First-principles data

TiBiScRuO$_6$ (R3); PBE (remark: doubtful: it includes the strain energy of another functional's geometry); ΔE$_f$ -2.0 eV per atom
Zr$_2$Sn$_2$S$_3$Se$_5$ (P1), neutral Sn monovacancy (next to 1 S and 5 Se), relative to the pure elements, supercell of 24 atoms; r2SCAN (remark: doubtful: it includes the strain energy of another functional's geometry); energy of formation 4.0 eV
Be$_5$Sc (P6/mmm), neutral Be monovacancy (6-fold site), 36-atom simulation cell; r2SCAN; average DOS within approximately ±0.4 eV of the Fermi level 0.288 states/eV per atom
BaTa$_3$O$_6$ (R3m); PBEsol; lattice constant a 12.18 Å; c 2.850 Å
Li$_2$CuGe(1 1 0) slab (F$\bar{4}$3m), t$_{film}$ = 4.2 Å; PBE; average DOS within approximately ±0.2 eV of the Fermi level 0.295 states/eV per atom
theta-alumina (C2/m), substitutional F impurity at the O site (site 2 of 3), 8.33% F substitution; PBE; total spin moment m$_s$ of the cell 1 Bohr magnetons; maximum atom-resolved spin moment 0.062 Bohr magnetons
Sb4SSe5, neutral Se vacancy (site 2 of 3) in a sheet, 20-atom cell; TPSS; calculated E$_{gap}$ (HOMO-LUMO) 0.321 eV
Cd$_2$Zn$_2$S$_3$Se (P3m1), substitutional Br impurity at the S site (site 2 of 3), substituted fraction x = 1/12; PBE; lattice constant a 4.098 Å; c 13.57 Å; average bond length at the dopant site (4 nearest neighbors) 2.816 Å; relative change in volume per atom 3.476 %
face-centered cubic magnesium(3 1 1) slab, t$_{film}$ = 9.5 Å; r2SCAN; mean NN distance 3.101 Å; slab thickness between the outermost nuclei 7.928 Å; minimum interatomic distance 3.088 Å
Na$_2$Sb$_4$O$_{11}$ (R$\bar{3}$c), neutral O monovacancy (site 3 of 3), 34-atom simulation cell; r2SCAN; avg. 1NN radial relaxation around the defect (+ outward, − inward) -0.125 Å; max. displacement of host atoms 0.538 Å
SnGeSe2S2, sheet; PBE+D3+SOC; conduction band minimum below the vacuum level 5.5 eV
BaCd11 (I41/amd), In substituting for Cd (site 2 of 3), 1 in 22; r2SCAN; average DOS within approximately ±0.4 eV of the Fermi level 0.309 states/eV per atom
In2O3 (C2/c), (001) surface, 5.3 Å film; HSE06@PBE; calculated band gap 3.0 eV [experimental value: bulk In2O3 (Ia-3): band gap 2.72 eV (single crystal, indirect, optical absorption)]
ZrCuSi2 (P4/nmm), neutral Zr interstitial, 32-atom cell, from the pure elements; PBE (remark: doubtful: it includes the strain energy of another functional's geometry); energy of formation 2.7 eV
NbS$_2$Cl$_2$ (C2/m), 2D sheet, thickness 1 layer; LDA; calculated band gap 1.6 eV [experimental value: bulk NbS2Cl2 (C2/m): band gap 1.89 eV (single crystal, 298 K, indirect, optical absorption)]
NbWS$_4$ (Cm); LDA; average DOS within approximately ±0.2 eV of the Fermi level 0.461 states/eV per atom
Na$_3$LiS$_4$(11$\bar{2}$0) slab (P$\bar{6}$m2), t$_{film}$ = 4.3 Å; HSE06@PBE; ionization potential 4.6 eV
TaB (tantalum monoboride) (Cmcm), neutral B monovacancy, 28-atom host supercell, Ta-rich regime; SevenNet-0 (machine-learned potential); energy of formation 0.3 eV
Li2O (Fm-3m), (111) surface, 21.4 Å film; revPBE; calculated band gap 3.2 eV [experimental value: bulk Li2O (Fm-3m): band gap 8.0 eV (single crystal)]
Y2Sc2AlN5 (R3m), Ba substituting for Y (site 1 of 2), 1 in 6; PBEsol; average bond length at the dopant site (6 nearest neighbors) 2.951 Å; relative change in volume per atom 9.050 %
CuAl$_6$(1 0 0) slab (C2/m), t$_{film}$ = 4.4 Å; PBE (remark: doubtful); average DOS within approximately ±0.2 eV of the Fermi level 0.430 states/eV per atom
Pb$_4$SnS$_2$Se$_3$ (R$\bar{3}$m); SevenNet-0 (machine-learned potential); incompressibility 46 GPa
InSb$_3$Te$_6$ (Cm); PET-OMat-S (machine-learned potential) (remark: doubtful: it includes the strain energy of another functional's geometry); ΔE$_f$ -0.1 eV per atom
Ga$_4$Al$_4$P$_3$N$_5$ (I$\bar{4}$2m); PET-OMat-S (machine-learned potential); incompressibility 124 GPa